Computed values

crystal; space group; system; method; remark; calculated band gap once filled with H [eV]
Ho3RhAu2Cd3; P-62m; element: H; DFT (r2SCAN); 4f levels left out; 0.00
TmPt3; Pm-3m; element: H; DFT (r2SCAN); 4f levels left out; 0.00